{"formula": "orthorhombic BaGdAuSe3", "sg": "Cmcm", "xc": "r2SCAN+rVV10", "field gradient Vzz (Au) [×10²¹ V/m²]": -8.43, "field gradient's asymmetry (Au)": 0.87, "quadrupole coupling size (Au) [MHz]": 111, "highest NQR line (Au) [MHz]": 62.4}
{"formula": "monoclinic SrV2O6 (strontium metavanadate)", "sg": "C2/m", "case": "Cl_O, Wyckoff position 4i (0.32, 0, 0.85), at the chemical potential limit that most favours the defect", "xc": "r2SCAN with HSE06 band edges", "remark": "further charges may be stable; The perfect crystal gains by a distortion that a defect or a carrier set off in another calculation, so it is probably unstable at 0 K, and these numbers are for the undistorted form", "formation energy with Fermi level in mid gap [eV]": 0.23}
{"formula": "ScNb2Mn9", "sg": "C2/m", "xc": "r²SCAN", "energy above hull [meV/atom]": 69}
{"formula": "tetragonal LaAuZn2In", "sg": "I-4m2", "xc": "r²SCAN", "field gradient Vzz (Au) [×10²¹ V/m²]": -9.49, "field gradient's asymmetry (Au)": 0.00}